Calculated properties

strontium palladium gallium silicide (Sr2Pd4Ga3Si) in P-4m2 | r2SCAN | resistivity–mean free path product along the worst axis 30.2 ×10⁻¹⁶ Ω m²